BaMg2Zn2Ge2 (R-3m, no. 166), antimony-for-germanium substitution (Sb_Ge), 1 of 8 replaced by DFT (PBEsol) (remark: doubtful) → substitution energy -0.01 eV
Ag6GeSO8 (I41/amd), Pb substituting for Ag (4-fold site), 1 in 12 by r2SCAN+rVV10 → substitution energy -1.42 eV
stannite Cu2ZnSiTe4 (I-42m, no. 121), sodium-for-copper substitution (Na_Cu), 1 of 10 replaced by HSE06 hybrid DFT → substitution energy -0.44 eV
TaS2 (R-3m), Li substituting for Ta, 1 in 8 by HSE06 hybrid DFT (remark: doubtful: it includes the strain energy of another functional's geometry) → substitution energy 1.41 eV
Al6N2P3As (Cm), Ga substituting for Al (site 6 of 6), 1 in 18 by DFT (PBEsol) → substitution energy 0.70 eV
Ge2SnTe4 (P-1, no. 2), antimony-for-germanium substitution (Sb_Ge), 1 of 10 replaced by SG4 (remark: doubtful: it includes the strain energy of another functional's geometry) → substitution energy 0.05 eV
HfCu4Zn4 (I4/mmm, no. 139), lithium-for-zinc substitution (Li_Zn), 1 of 12 replaced by r2SCAN+SOC (remark: doubtful: it includes the strain energy of another functional's geometry) → substitution energy -0.13 eV
lithium aluminum molybdate (P-1, no. 2), tungsten-for-molybdenum substitution (W_Mo) (site 1 of 2), 1 of 8 replaced by r2SCAN meta-GGA (remark: doubtful: the cell isn't fully relaxed) → substitution energy -0.73 eV
YRuSi (P4/nmm, no. 129), palladium-for-ruthenium substitution (Pd_Ru), 1 of 8 replaced by rMS-RPBEl (remark: doubtful: it includes the strain energy of another functional's geometry) → substitution energy -0.47 eV
Ir3Rh (P4/mmm, no. 123), nickel-for-iridium substitution (Ni_Ir) (next to 12 Ir), 1 of 24 replaced by BEEF-vdW (remark: doubtful: it includes the strain energy of another functional's geometry) → substitution energy 0.14 eV
La3Pt4Ga4 (C2/m, no. 12), nickel-for-platinum substitution (Ni_Pt) (6-fold site), 1 of 12 replaced by DFT (PBEsol) → substitution energy 1.20 eV
TiSn2S2Se4 (P-3m1, no. 164), chlorine-for-selenium substitution (Cl_Se) (next to 3 Ti), 1 of 16 replaced by rVV10 (remark: doubtful) → substitution energy -1.15 eV
TaMoRu3Pt3 (P-6m2, no. 187), nickel-for-ruthenium substitution (Ni_Ru), 1 of 9 replaced by r2SCAN+rVV10 (remark: doubtful: it includes the strain energy of another functional's geometry) → substitution energy 0.11 eV
Ti2GaC (R3m, no. 160), nitrogen-for-carbon substitution (N_C), 1 of 7 replaced by HSE06 hybrid DFT → substitution energy -1.83 eV
Ni5Sn (R32), Zn substituting for Ni (next to 9 Ni and 3 Sn), 1 in 20 by r2SCAN meta-GGA (remark: doubtful: it includes the strain energy of another functional's geometry) → substitution energy -0.15 eV
fluorite-type purple gold, germanium-for-gold substitution (Ge_Au), 1 of 8 replaced by DFT (PBEsol) → substitution energy 1.48 eV
rhombohedral BiAlO3 (R3c), Pt substituting for Bi, 1 in 8 by optB86b-vdW (remark: doubtful: it includes the strain energy of another functional's geometry) → substitution energy 4.31 eV
Ag2HgSnSe4 (Pmn21), Mo substituting for Ag, 1 in 8 by r2SCAN+D3(BJ) (remark: doubtful) → substitution energy 1.51 eV
ZrAg5 (P4/mmm, no. 123), copper-for-silver substitution (Cu_Ag) (site 3 of 3), 1 of 20 replaced by r2SCAN+rVV10 → substitution energy 0.24 eV
CrB-type tantalum monoboride, cadmium-for-tantalum substitution (Cd_Ta), 1 of 14 replaced by DFT (PBEsol) → substitution energy 4.61 eV
molybdenum(VI) oxide-II, ruthenium-for-molybdenum substitution (Ru_Mo), 1 of 8 replaced by r2SCAN+rVV10 → substitution energy 5.57 eV
ScCo4Al8 (Immm, no. 71), cadmium-for-aluminum substitution (Cd_Al) (next to 5 Al, 4 Co and 1 Sc), 1 of 16 replaced by PET-OMAD-S (machine-learned potential) → substitution energy 1.22 eV
CoAuIn3 (P3m1, no. 156), lead-for-indium substitution (Pb_In) (9-fold site), 1 of 18 replaced by BLYP (remark: doubtful: it includes the strain energy of another functional's geometry) → substitution energy 0.75 eV
monoclinic lanthanum tantalate, strontium-for-lanthanum substitution (Sr_La), 1 of 4 replaced by r2SCAN+rVV10 → substitution energy 4.19 eV
InAlO3 (R3), Si substituting for Al (site 2 of 2), 1 in 8 by DFT (PBEsol) → substitution energy 1.81 eV
Ti3NiGe2Si2 (Pm, no. 6), silver-for-nickel substitution (Ag_Ni), 1 of 4 replaced by DFT-LDA (remark: doubtful: it includes the strain energy of another functional's geometry) → substitution energy 1.40 eV
ZrNi2Ge3 (I4/mmm, no. 139), bismuth-for-germanium substitution (Bi_Ge) (5-fold site), 1 of 12 replaced by DFT-LDA (remark: doubtful: it includes the strain energy of another functional's geometry) → substitution energy 1.98 eV
RaSrHfSnO6 (F-43m, no. 216), lanthanum-for-radium substitution (La_Ra), 1 of 4 replaced by PET-MAD-S 1.6 (machine-learned potential) (remark: doubtful: the cell's symmetry or starting geometry may have kept it from a lower structure) → substitution energy -0.34 eV
cubic Hf3N4 (I-43d), Ag substituting for Hf, 1 in 24 by DFT (PBEsol) → substitution energy 8.93 eV
ZrNi2Si2 (I4/mmm, no. 139), magnesium-for-nickel substitution (Mg_Ni), 1 of 10 replaced by vdW-DF-cx (remark: doubtful: it includes the strain energy of another functional's geometry) → substitution energy 1.81 eV
V3B2 (P4/mbm), Te substituting for B, 1 in 12 by r2SCAN meta-GGA → substitution energy 5.77 eV
InGa5PAs5 (P2), Te substituting for As (site 3 of 3), 1 in 10 by r2SCAN meta-GGA (remark: doubtful) → substitution energy 1.07 eV